- CdB2C2 (Pnnm): r²SCAN volume 10.9 Å³ per atom
- NaCd2GaSeS3 (Cm): r²SCAN volume 25.0 Å³ per atom
- Mo2RhCu (Pmmm): PET-OMAD-S (machine-learned potential) (remark: without LO-TO splitting) highest zone-center phonon frequency 236 cm⁻¹
- Gd2B (R-3m): GGA-PBEsol (remark: without LO-TO splitting) highest zone-center phonon frequency 390 cm⁻¹
- Ca8CdPd3 (P422): MACE-MPA-0 (machine-learned potential) shear modulus (Hill average) 14.58 GPa, Young's modulus (Hill average) 37.82 GPa, elastic constant C11 53.79 GPa, elastic constant C12 23.19 GPa, elastic constant C13 20.68 GPa, elastic constant C33 44.78 GPa
- GaHBr (C2/m): r²SCAN formation energy -0.38 eV per atom
- Zn2Si (Fm-3m), +2% (001) biaxial strain: r²SCAN density 5.226 g/cm³, mean distance to the nearest neighbour 2.541 Å, shortest distance from Zn to its first shell of neighbours 2.541 Å, longest distance from Zn to its first shell of neighbours 2.541 Å, strain normal to the (001) plane -2.544 %
- SnGe5Si2 (Cmm2), +4.5% biaxial strain in the (001) plane, other dimensions held: GGA-PBEsol lowest optical phonon at the zone centre (negative if imaginary) 71.29 cm⁻¹